{"formula": "Sc4AlGa3", "sg": "Cm", "case": "at 5 GPa", "xc": "hybrid DFT (HSE06)", "density of electronic states g(E) within roughly 0.2 eV on either side of the Fermi level [states/eV per atom]": 0.682}
{"formula": "orthorhombic CuZn2Ga", "sg": "Pmm2", "xc": "optB88-vdW", "density of electronic states g(E) within roughly 0.2 eV on either side of the Fermi level [states/eV per atom]": 0.260, "average Fermi velocity [10⁵ m/s]": 9.970}
{"formula": "rhombohedral RuCuBi2O6", "sg": "R3", "case": "external pressure of 2 GPa", "xc": "PBEsol+SOC", "remark": "not the ground state; doubtful: the run may have ended in a false, metastable or unconverged electronic or spin state", "density of electronic states g(E) within roughly 0.2 eV on either side of the Fermi level [states/eV per atom]": 0.775, "largest on-site spin moment [Bohr magnetons]": 0.001}
{"formula": "trigonal Ta2ZrWC2", "sg": "P3m1", "case": "at the lattice parameters of Ta2NbWC2", "xc": "DFT (LDA)", "density of electronic states g(E) within roughly 0.2 eV on either side of the Fermi level [states/eV per atom]": 0.325}
{"formula": "monoclinic IrIn2", "sg": "C2/m", "case": "+4.5% (001) biaxial strain", "xc": "DFT (r2SCAN)", "density of electronic states g(E) within roughly 0.2 eV on either side of the Fermi level [states/eV per atom]": 0.456, "strain energy [meV/atom]": 22.16, "average in-plane normal stress (+ tensile, − compressive) [GPa]": 3.500}
{"formula": "SrAu4Sb", "sg": "F-43m", "xc": "mBEEF", "density of electronic states g(E) within roughly 0.2 eV on either side of the Fermi level [states/eV per atom]": 0.334}
{"formula": "monoclinic ordered CaGa1.5Al0.5", "sg": "Cm", "xc": "AM05", "density of electronic states g(E) within roughly 0.2 eV on either side of the Fermi level [states/eV per atom]": 0.351}
{"formula": "orthorhombic Ta2FeCoNi4", "sg": "Cmmm", "xc": "PBEsol+SOC", "density of electronic states g(E) within roughly 0.2 eV on either side of the Fermi level [states/eV per atom]": 0.920, "largest on-site spin moment [Bohr magnetons]": 1.619, "magnitude of the largest atomic orbital magnetic moment [Bohr magnetons]": 0.071}
{"formula": "rhombohedral LuTiN2", "sg": "R-3m", "case": "at the lattice parameters of YTiN2", "xc": "DFT-PBEsol", "density of electronic states g(E) within roughly 0.2 eV on either side of the Fermi level [states/eV per atom]": 0.350, "average Fermi velocity [10⁵ m/s]": 5.515, "isotropically averaged Drude plasma energy [eV]": 5.337, "Drude plasma frequency for light polarized in the basal plane [eV]": 5.280, "c-axis Drude plasma frequency [eV]": 5.448, "ρ × λ (directional average) [10⁻¹⁶ Ω m²]": 10.58}
{"formula": "trigonal HfPtSe3Te", "sg": "P3m1", "case": "(0001) in-plane biaxial strain of +1.5%, no out-of-plane cell relaxation", "xc": "rVV10", "density of electronic states g(E) within roughly 0.2 eV on either side of the Fermi level [states/eV per atom]": 0.168, "strain energy [meV/atom]": 5.033, "average in-plane normal stress (+ tensile, − compressive) [GPa]": 2.063}
{"formula": "Zr6PdSi2", "sg": "P-62m", "xc": "DFT (r2SCAN)", "density of electronic states g(E) within roughly 0.2 eV on either side of the Fermi level [states/eV per atom]": 0.942}
{"formula": "trigonal TiMoSi2C4", "sg": "P3m1", "case": "external pressure of 4 GPa", "xc": "DFT-PBEsol", "density of electronic states g(E) within roughly 0.2 eV on either side of the Fermi level [states/eV per atom]": 0.274}